DFT results

hexagonal LiBeAs (space group P63mc)
functional: PET-OMAD-S (machine-learned potential)
remark: without LO-TO splitting
ω_max(Γ): 505 cm⁻¹